Simulation summary

Crystal; Symmetry; Functional; Result
Sr2Ag3Au3Ga8; Immm; r2SCAN; average DOS within approximately ±0.4 eV of the Fermi level 0.351 states/eV per atom
ZrNbIr10; C2/m; PBEsol; "average DOS within approximately ±0.4 eV of the Fermi level 0.759 states/eV per atom; G_Hill 200.8 GPa; VRH Young's modulus 502.2 GPa; Γ-point frequency of the computational cell's topmost phonon branch 240.4 cm^-1; energy of mixing ΔE_mix (reference states: NbIr5 and ZrIr5, both in space group Cmmm) 2.403 meV atom⁻¹; VRH Poisson's ratio 0.250"